Calculated properties

Q: What does RPBE//rev-vdW-DF2 give for CH3C(O)2CHC(CH3)O_ads on rhodium (111) (remark: the same calculation in rev-vdW-DF2 missed its lab check)?
A: The formation energy (against CH4(g), H2O(g) and H2(g)) is 8.06 eV.

Task: estimate the optB88-vdW//PBE0-D3(BJ) result for the gas-phase reaction Zn(N(CH3)2)(C2H5) → Zn(N(CH3)2) + C2H5 (remark: not checked against measurements).
Answer: reaction enthalpy at 298 K 262.9 kJ/mol

Q: What does transition-state theory on optB88-vdW//r2SCAN+rVV10 give for tetrakis(dimethylamido)hafnium adsorbed on a full inhibitor layer of butylphosphonic acid (bound by BuPO3H2 + OH* → PC4H10O3* + H2O; 3.3 per nm²), less one molecule per cell, on amorphous HfO2 surface bearing 6.7 OH groups per nm² (surface cell area 1.19 nm², p = 10 Pa) (remark: not checked against measurements; one patch of a glass that a learned potential made; with estimated vibrations)?
A: The log10 of the equilibrium fractional coverage by the intact molecule, ignoring reactions (250 °C) is -2.8.

Task: estimate the r2SCAN+rVV10 result for yttrium- and scandium-doped Pca2_1 Hf0.5Zr0.5O2 with the two dopants on 3.12% and 3.12% of the cation sites respectively and 1.56% of the O sites vacant for charge compensation (zero stress, single Hf15Zr15YScO63 SQS, single domain, axis 1 ∥ long axis, axis 3 ∥ P (fluorite reference)) (remark: not checked against measurements).
Answer: piezoelectric constant d33 -2.2 pm/V, piezoelectric constant d31 -1.9 pm/V, piezoelectric constant d32 -2.3 pm/V, piezoelectric constant d15 -2.2 pm/V, piezoelectric constant d24 7.8 pm/V and piezoelectric constant d33,f of a clamped film (along c) -3.50 pm/V

Q: What does r2SCAN-D4/SMD//B3LYP-D4 give for the aqueous cleavage of the Si-Si bond of Si(OH)-Si under the dimer of a nine-atom cage cut from Si(100) and capped with H (a cluster model of silicon) by F⁻ (3 extra explicit H2O, [etchant] = 1 M, associative pathway) (remark: this method missed its lab check)?
A: The Gibbs energy barrier at 25 °C (largest rise from the reactants or any minimum reached first) is 52.8 kJ/mol and the log10 of the Eyring rate per bond in s⁻¹ (25 °C, 1 mol/L of etchant) is 3.5.

Task: estimate the r2SCAN on r2SCAN+rVV10 geometries result for reacted SiI4 (split into Si (on Al and Ni) and 4 × I (on Al and Ni)) on clean NiAl(110) surface (coverage = 1.08/nm2) (remark: other products may be lower).
Answer: work function with the adsorbate 4.38 eV

Q: What does TASK on r2SCAN+rVV10 geometries give for 2H-WS2 (P63/mmc) with P on 1.56% of the S sites (5.7×10²⁰ cm⁻³) (bulk layered crystal, periodic array of neutral dopants, at the undoped r2SCAN+rVV10 lattice, no spin-orbit coupling) (remark: the same calculation in HSE06 missed its lab check)?
A: The optical effective mass along c (undoped host with as many holes in rigid bands) is 0.914 m_e and the optical effective mass perpendicular to c (undoped host with as many holes in rigid bands) is 0.675 m_e.

Task: estimate the r2SCAN+rVV10 result for the band of the Hf-Cl stretch of Cl bonded to Hf (2 modes per cell) at the reacting site after the step O-HfCl3* + H2S → O-HfCl2(SH)* + HCl (earlier: HfCl4 binds at O-H and loses Cl as HCl) on α-cristobalite SiO2(101) with 4.9 single silanols per nm² (1.6 nm² cell) (remark: the product may have lower forms).
Answer: mean length of the stretching bonds 2.344 Å and Cartesian force constant between the bond's two atoms (along the bond) 13.0 eV/Å²

Task: estimate the B2GP-PLYP-D3(BJ)//ωB97X-D3(BJ) result for the gas-phase dissociative ionization e⁻ + HfMeF → HfF + CH3⁺ + 2 e⁻ (remark: not checked against measurements; the spin-orbit correction may lower a closed shell slightly too much).
Answer: thermochemical threshold energy at 0 K 12.68 eV

Q: What does ωB97X-D3(BJ) give for the initial adduct of WCl5 with Si(OCH3)(OSiH3)3 in their gas-phase reaction to form W(OSi(OSiH3)3)Cl4 and CH3Cl (doublet; second reactant: a molecular model of a methoxy group; surface modeled: silica)?
A: The W-Cl distance (bond that the reaction breaks) is 2.31 Å, the W-Cl Mayer bond order (bond that the reaction breaks) is 1.09, the C-O distance (bond that the reaction breaks) is 1.46 Å, the C-O Mayer bond order (bond that the reaction breaks) is 0.81, the W-O distance (bond that the reaction forms) is 2.21 Å and the W-O Mayer bond order (bond that the reaction forms) is 0.32.

Task: estimate the ωB97X-D3(BJ) result for gaseous P(NH2)⁻ (doublet, anion of: amidophosphorus).
Answer: P-N distance 1.757 Å

Task: estimate the r2SCAN+rVV10 result for rock salt-type Ga0.75Sc0.25N:Lu (16.7% of cations) (stress-free, Ga28Sc12Lu8N48 SQS supercell, one configuration).
Answer: mean Bader charge of Ga 1.67 e, mean Bader charge of Sc 1.91 e, mean Bader charge of Lu 1.97 e and mean Bader charge of N -1.78 e

Task: estimate the rev-vdW-DF2//r2SCAN+rVV10 result for the reaction MoCl5 → MoCl4* + Cl* at a full inhibitor layer of butylphosphonic acid (bound by BuPO3H2 + OH* → PC4H10O3* + H2O; 3.4 per nm²) on amorphous TiO2 surface bearing 4.1 OH groups per nm² (simulation cell cross-section 1.46 nm²) (remark: not checked against measurements; a higher saddle may lie on the way; an unconfirmed saddle; one patch of a glass that a learned potential made).
Answer: transition-state energy (relative to the separated reactants) 0.80 eV, activation barrier (from the adsorbed state) 1.48 eV and shift of the transition-state energy by the inhibitor (inhibited less uninhibited surface, each at its best site) 1.90 eV

Task: estimate the RPBE//rev-vdW-DF2 result for NH2 adsorbed on Mo(110) with an O precoverage of 8.0 nm⁻² (cell cross-section 1.12 nm^2) (remark: the same calculation in rev-vdW-DF2 missed its lab check on clean surfaces).
Answer: formation energy (against NH3(g) and H2(g)) -0.39 eV and change in adsorption energy from the clean surface (positive if weaker) 0.34 eV

Task: estimate the r2SCAN+rVV10 result for the reaction HfCl4 → HfCl3* + Cl* (dissociative adsorption) on monolayer h-BN (slab area 1.35 nm² per cell) (remark: the saddle may be that of another motion; so low a frequency is only rough).
Answer: lower bound on the transition state's imaginary frequency 26 cm-1

Q: What does HSE give for V_C-V_C in 4H-silicon carbide in P63mc (kk configuration on C sites, total magnetic moment 1 μ_B for q = +1 and 0 μ_B for q = 0) (remark: such values missed their lab check)?
A: The emission width at 0 K (electron capture at charge +1) is 0.40 eV and the emission width at 0 K (hole capture at charge 0) is 0.39 eV.